monoclinic MgZn$_{2}$HgSe$_{2}$Te$_{2}$ (Pm, no. 6) / LDA (remark: doubtful: it includes the strain energy of another functional's geometry) / energy relative to the composition-weighted average of Zn$_{3}$HgSe$_{2}$Te$_{2}$ and Mg$_{3}$HgSe$_{2}$Te$_{2}$ in their Amm2 forms: 10.15 meV/atom